| Formula | Symmetry | Case | Method | Remark | Substitutional energy [eV] |
|---|---|---|---|---|---|
| Bi3SbSe3 | #11 | As_Bi (next to 1 Sb and 5 Se), 1 in 12 | vdW-DF2 | doubtful: it includes the strain energy of another functional's geometry | 0.45 |
| Cu2NiZnTe4 | #121 | P_Te, 1 in 16 | SevenNet-0 (machine-learned potential) | - | 0.55 |
| BaMg2AuAg | #107 | Sr_Ba, 1 in 5 | PET-MAD-S 1.6 (machine-learned potential) | - | 0.01 |
| scandium oxide fluoride | #92 | S_O, 1 in 16 | MACE-MPA-0 (machine-learned potential) | - | 3.99 |
| HfNb2WC3 | #160 | Zr_Nb (3-fold site), 1 in 14 | r²SCAN+SOC | - | 0.02 |
| NaBa3Ru2O9 | #164 | Cs_Ba (site 1 of 2), 1 in 6 | PET-OMAD-S (machine-learned potential) | - | 3.90 |
| TaNbGe | #62 | In_Ge, 1 in 8 | r²SCAN | - | 1.99 |
| Hf3Zr2SSe9 | P3m1 | Bi substituting for Se (site 1 of 9), 1 in 36 | PET-OMat-S (machine-learned potential) | doubtful: it includes the strain energy of another functional's geometry | 2.54 |
| ReSTe | I-4m2 | Ce substituting for Re, 1 in 8 | r²SCAN | - | -1.72 |
| Sb2AsS2 | #12 | Pb_As, 1 in 6 | LDA | - | 0.74 |
| Ga8P5As3 | P3m1 | Ge substituting for Ga (site 2 of 8), 1 in 24 | r²SCAN+D3(BJ) | - | 1.80 |
| stannite-type copper cadmium tin selenide | - | O_Se, 1 in 16 | GGA-PBEsol | - | -0.47 |
| Sr3SiCl2 | #12 | Te_Cl, 1 in 10 | LDA | doubtful: it includes the strain energy of another functional's geometry | 1.04 |
| Pt2Bi3Te | #147 | Pd_Pt (next to 6 Bi), 1 in 12 | PET-MAD-S 1.6 (machine-learned potential) | - | 0.24 |
| MgZnSi2P4 | #82 | As_P, 1 in 16 | r²SCAN | - | 0.26 |
| Hf5Ge3 | #193 | Al_Ge, 1 in 12 | r²SCAN+SOC | doubtful: it includes the strain energy of another functional's geometry | 0.84 |
| CrRh3 | #221 | Cd_Rh, 1 in 24 | r²SCAN | doubtful | 0.64 |
| BeCdGe2P4 | #82 | Hg_Cd, 1 in 5 | HSE | - | 0.47 |
| Ag3Zn2Al6 | #166 | Sn_Al (next to 9 Al and 3 Zn), 1 in 24 | r²SCAN+D3(BJ)-ATM | doubtful: it includes the strain energy of another functional's geometry | 0.89 |
| ε-Fe5Al8 | - | Mn_Al (12-fold site), 1 in 16 | HSE | doubtful: it includes the strain energy of another functional's geometry | 0.10 |
| Ti2Co3Ni | R-3m | Sc substituting for Ti, 1 in 8 | SevenNet-l3i5 (machine-learned potential) | - | -0.09 |
| Sc2Pd5Al | #55 | La_Sc, 1 in 8 | MS1 | doubtful: it includes the strain energy of another functional's geometry | 1.32 |
| MnZnGa2 | #123 | Mg_Mn, 1 in 8 | BEEF-vdW | doubtful: it includes the strain energy of another functional's geometry | 0.23 |
| GaBP2 | Pmc21 | Ge substituting for Ga, 1 in 8 | r²SCAN+SOC | - | 1.68 |
| zirconium monosulfide | #129 | N_S, 1 in 16 | SevenNet-l3i5 (machine-learned potential) | - | -0.65 |
| L12 titanium trialuminide | #221 | Sn_Al, 1 in 24 | r²SCAN | doubtful | 1.24 |
| Nb3Ni5Sb5 | #5 | Mo_Nb (site 1 of 2), 1 in 6 | r²SCAN | - | 1.62 |
| Nb2Mo2S7Se | P3m1 | Cl substituting for S (site 1 of 7), 1 in 21 | rev-vdW-DF2 | - | -0.73 |
| gold | #229 | Rh_Au, 1 in 32 | r²SCAN+SOC | - | 0.50 |
| RuCu2Al6 | #164 | Zn_Cu, 1 in 8 | GGA-PBEsol | - | 0.36 |
| VW | #221 | Mo_V, 1 in 16 | r²SCAN | - | -0.13 |
| monoclinic indium orthovanadate | #12 | Cu_In (site 1 of 2), 1 in 4 | HSE | - | 4.46 |